Computed values

r2SCAN+rVV10 predicts that a free-standing (110) film of 6 cation layers cut from tetragonal (P42/nmc) HfO2 (indexed on a 3.6 × 3.6 × 5.2 Å cell, with 1 HF taken up on each face per 26 Å² cell) (remark: not checked against measurements; it may have no barrier to the lower form; sensitive to the arrangement of H; only metastable; the k-mesh can miss a band edge) has an ionisation energy (mean of both faces) of 7.75 eV, an electron affinity (mean of both faces) of 3.12 eV and a theoretical band gap (counting any surface states) of 4.63 eV.